r2SCAN run on Au4Zn8Ga (Pmm2) finished: volume = 17 Å^3/atom
r2SCAN run on ScZrAs2 (R-3m) finished: volume = 20 Å^3/atom
r2SCAN run on ScNb2Ge2 (P4/mbm) finished: volume = 17 Å^3/atom
r2SCAN run on CeB12H12 (P31c) finished: volume = 10 Å^3/atom